Simulation summary

1. tetragonal SrLaAu4Sn4 (P4mm, no. 99), superlattice, 1/1 stacking: vdW-DF2 computed band-gap energy 0.00 eV